Calculated properties

compound; functional; remark; static dielectric constant
amorphous 67.5SiO2–15.1B2O3–12GeO2–5.4Li2O (mol%); r2SCAN meta-GGA; a learned potential made the glass; 4.30
amorphous 50La2O3–38.7Al2O3–11.3ZrO2 (mol%); r2SCAN meta-GGA; a learned potential made the glass; 20.7
amorphous 57.5La2O3–42.5HfO2 (mol%); r2SCAN meta-GGA; a learned potential made the glass; 24.5
amorphous Ge17Te54Se20S9; r2SCAN meta-GGA; a learned potential made the glass; 18.6